Calculations on Zr₂GeSi₃N₈ in #6 with HSE06@PBE yield a calculated energy band gap of 3.5 eV.